tetragonal Sc2BC2 (I4/mmm, #139) by r²SCAN+rVV10 => formation energy -0.7 eV/atom
monoclinic LaAcI2Br4 (Pm, #6) by r²SCAN+rVV10 => formation energy -2.2 eV/atom
monoclinic BaLaInTe3 (C2/m, #12) by HSE06 hybrid DFT => formation energy -1.5 eV/atom
orthorhombic Ga9As7S2Cl2 (Pmn21, #31) by vdW-DF3-opt2 => formation energy -0.5 eV/atom
Sm2Zr2O7 (Fd-3m) by r2SCAN meta-GGA => formation energy -3.8 eV/atom [observed: formation enthalpy -4130 kJ/mol (298 K)]
rhombohedral NaScTi2O6 (R3, #146) by HSE06 hybrid DFT => formation energy -3.1 eV/atom
Li18Cu5Cl15 (Amm2) by optB86b-vdW => formation energy -1.6 eV/atom
rhombohedral ZrNb7 (R-3m, #166) by r2SCAN meta-GGA => formation energy 0.0 eV/atom